{"compound": "WV3N4", "space_group": "No. 25", "method": "DFT (PBEsol)", "Debye temperature from elastic constants [K]": 875.2}